Formula, Symmetry, Case, Theory, Isotropic ¹¹B hyperfine coupling a [MHz], Axial ¹¹B hyperfine coupling b (A∥ = a + 2b) [MHz], Quadrupole coupling eQVzz/h of ¹¹B [MHz], Net spin on the atom (in its Voronoi cell) [electrons]
BN, F-43m, "vacancy of B next to interstitial H, charge 0, spin 1, about C3v symmetry, nucleus: B with 4 N at 1.56 Å, 2.89 Å from the atom with the most spin, mean of 3 alike", PBEsol on HSE06 geometries, -1.08, 0.33, -0.02, -0.001